First-principles data

According to HSE06 + Boltzmann transport with a constant relaxation time, Heusler Ni2ZrAl (relaxed using the r2SCAN functional) (remark: the same calculation in r2SCAN missed its lab check on Hall coefficients for a constant mean free path; the lattice has imaginary phonons at 295 K in one or more functionals) has a low-field Hall coefficient R_0 at T = 295 K of 0.234 ×10⁻¹⁰ m³/C.
At the r2SCAN+rVV10 level, a surface Mo atom (bonded to 10 Mo, and to O of the adsorbate; 0.1 Å above the adsorbate-free surface's top heavy atom; one of 6 alike) beside intact adsorbed RuO4 on bare Mo(110) slab (coverage 0.89 × 10¹⁴ cm⁻²) (remark: partly dissociated, with a bond stretched by over 18%; at best metastable, as a reacted form is lower) shows a minimum Mo–Mo bond length of 2.66 Å, a length of the longest molybdenum–molybdenum bond of 3.21 Å and a Mo–O bond length to the adsorbate of 2.16 Å.
At the LAK on r2SCAN geometries level, an O atom (bonded to 1 In, 2 Ga and 1 Zn; 2.57 Å from the defect) at an O vacancy (charge +2; the missing O was bonded to 1 In, 1 Ga and 2 Zn; nearest metals In at 2.3 Å, Zn at 2.4 Å, Zn at 2.5 Å, Ga at 2.8 Å and Zn at 3.4 Å) in amorphous InGaZnO4 with a low mass density of 5.24 g cm⁻³ (remark: such values missed their lab check; a learned potential made the glass) shows a C_Q(¹⁷O) of 3.96 MHz.
At the ωB97M-V//ωB97X-D3(BJ) level, the gas-phase dissociation GaCpMe⁻ (rearranged) → GaCp + CH3⁻ (remark: not checked against measurements) shows a reaction energy for dissociation at 0 K of 1.85 eV.